Computed values

| Compound | Symmetry | Method | Result |
|---|---|---|---|
| rhombohedral CsKSn2O3 (cesium potassium tin oxide) | R-3m | r²SCAN+rVV10 | me* 0.44 m₀ |
| rhombohedral YPtAl4Ge2 (yttrium platinum aluminum germanide) | R-3m | DFT-r2SCAN | optical reflectivity R at 450 nm 51 %; optical reflectivity R at 550 nm 52 %; optical reflectivity R at 633 nm 51 %; optical reflectivity R at 650 nm 51 % |
| Ba4Rh2AgZn | P-6m2 | r²SCAN+rVV10 | plasma frequency 2.35 eV; r.m.s. Fermi speed 3.39 ×10⁵ m/s; resistivity–mean free path product (ρλ) 33.2 ×10⁻¹⁶ Ω m²; minimum plasma energy ħω_p 2.27 eV; ωp,max 2.50 eV; resistivity scaling figure of merit ρλ for the best axis 32.1 ×10⁻¹⁶ Ω m² |
| orthorhombic Ga4SnS7 (gallium tin sulfide) | Pmn21 | r²SCAN shifted to the HSE06 gap | direct absorption onset at α = 1 μm⁻¹ 3.70 eV; theoretical offset of the absorption onset above the band gap 0.11 eV; direct absorption onset at α = 10 μm⁻¹ 3.83 eV; linear absorption coefficient (direct transitions, 589 nm) 0.00 per μm; ideal solar cell efficiency η (thickness L = 0.5 μm, direct absorption) 0.5 % |